DFT-HSE06 run on tetragonal CeCuOS [P4/nmm, no. 129] finished: density of states N(E) averaged over approximately EF ± 0.4 eV = 0.001 states/eV per atom, largest on-site spin moment = 0.906 μ_B
HISS run on tetragonal Pd₇AlGe₂ [I4/mmm, no. 139] finished: calculated band gap = 0.00 eV
TPSS run on rhombohedral FrKI₂(112̄0) slab [R3̄m, no. 166], 13.0 Å film finished: CBM depth below vacuum = 1.57 eV
DFT-r2SCAN run on tetragonal LaRhP [I4₁md, no. 109] finished: mean atomic volume = 20.6 Å3/atom
DFT-r2SCAN run on Ni3Sn [I4/mmm], (100) surface, 7.5 Å film finished: density of states N(E) averaged over approximately EF ± 0.2 eV = 1.163 states/eV per atom
N12 run on monoclinic CaPb₂SnTe₄ [P2/m, no. 10], neutral missing Te atom (next to 1 Ca, 3 Pb and 2 Sn), 32-atom cell, from the pure elements (remark: doubtful: it includes the strain energy of another functional's geometry) finished: formation enthalpy = 1.98 eV
DFT-r2SCAN run on tetragonal ordered Mg₀.₂₅Cd₀.₅Zn₀.₂₅S [I4̄, no. 82], neutral Zn-on-Mg antisite, 32-atom cell finished: calculated largest Eg near the Fermi energy = 2.207 eV, calculated ε(lowest unoccupied) − ε(highest occupied) = 2.207 eV
DFT (LDA) run on CdSn7O8 [Pmm2] finished: formation energy from the elements = -1.46 eV/atom
DFT-r2SCAN run on pyrite-type RhO₂ finished: density of states N(E) averaged over approximately EF ± 0.4 eV = 0.653 states/eV per atom
r2SCAN+rVV10 run on orthorhombic TlGeI₃ [Pnma, no. 62], Pb substitutional on Tl, 1 in 8 finished: substitutional energy = 1.59 eV
DFT-r2SCAN run on orthorhombic CaZn₂Sn₂ [Fmmm, no. 69] finished: D_calc = 5.824 g/cm^3, mean distance to the closest neighbouring atom = 2.752 Å, mean separation ⟨d⟩ between tin and its 8 closest neighbors = 3.002 Å
DFT-r2SCAN run on tetragonal Zr₂Sb(100) slab [I4/mmm, no. 139], 4.1 Å film finished: density of states N(E) averaged over approximately EF ± 0.2 eV = 1.276 states/eV per atom
rVV10 run on trigonal AlPSiS [P3m1, no. 156], 2D form, 3 layers (remark: doubtful) finished: CBM depth below vacuum = 5.72 eV
WC run on monoclinic Sc₂TiZnN [P2/m, no. 10] finished: density of states N(E) averaged over approximately EF ± 0.4 eV = 0.601 states/eV per atom
DFT-r2SCAN run on hexagonal LaFe₃Ge₂ [P6₃/mmc, no. 194], As substitutional on Ge, 1 in 12 finished: density of states N(E) averaged over approximately EF ± 0.4 eV = 0.619 states/eV per atom, spin polarization ratio near the Fermi energy = -26.82 %, total spin magnetic moment of the cell = 42.38 μ_B, largest on-site spin moment = 2.855 μ_B
DD-PBE0 run on rhombohedral Ti₂PtNiSi₂ [R3m, no. 160], neutral missing Si atom (4-fold site), 24-atom cell finished: calculated largest Eg near the Fermi energy = 0.351 eV